Computed values

reaction Ru(acac)2(CO)2* → Ru(acac)(CO)2* + acac* on Al-terminated RuAl(100) precovered with 14.9 Al per nm², 1.61 nm² cell, acac: acetylacetonate by rev-vdW-DF2 (remark: the layer is metastable; DFT didn't follow the whole path) => Ru-O distance in the transition state (breaking bond) 2.12 Å, magnitude of the transition state's imaginary frequency (rigid slab) 67 cm-1, net Bader charge on the adsorbate in the transition state -2.00 e, zero-point correction to the forward barrier -0.01 eV